Formula & Space group & Case & Theory & ΔE_f [eV] \\
\hline
Ga3BN2As2 & Cm & neutral gallium monovacancy (V_Ga) (site 3 of 3), vs. pure elements, 32 atoms/cell & PBEsol & 0.72 \\
InAl7P3As5 & Cm & neutral phosphorus monovacancy (V_P) (next to 2 Al and 2 In), vs. pure elements, 48 atoms/cell & PET-OMat-S (machine-learned potential) & 2.64 \\